Computed values

Task: estimate the HSE06 hybrid DFT result for Sc2CoPd intermetallic (space group #123) (remark: doubtful; without LO-TO splitting).
Answer: top optical phonon 285 cm-1

Task: estimate the r2SCAN meta-GGA result for MnIn (space group P6/mmm) (-2% uniaxial strain along [11-20]).
Answer: lowest optical phonon at the zone centre (negative if imaginary) 51.04 cm⁻¹

Task: estimate the HISS result for CdSnPAs (space group I212121) (+2% biaxial strain in the (100) plane, other dimensions held).
Answer: calculated smallest direct gap 0.929 eV, energy relative to the unstrained cell 9.256 meV/atom and mean in-plane stress, positive in tension 2.694 GPa

Q: What does r2SCAN meta-GGA give for Sc2HfIr2 intermetallic (space group #164)?
A: The resistivity times mean free path, ρλ (along c) is 12.42 10⁻¹⁶ Ω m².

Task: estimate the PBEsol+DMFT result for RuIr2 intermetallic (space group #164).
Answer: largest lasting moment of a d shell in the paramagnet 0.097 μB, largest instantaneous moment of a d shell 1.574 μB and mass enhancement of the quasiparticles 1.080

Q: What does AM05 give for Ti4Zn intermetallic (space group #139)?
A: The volume is 16.0 Å³/atom.

Task: estimate the HSE06 hybrid DFT result for NbRhCo4 intermetallic (space group #216).
Answer: volume 12.9 Å³/atom

Q: What does MS0 give for the lithium tantalum osmium silicide LiTaOsSi (space group #216)?
A: The energy of formation is -0.40 eV/atom.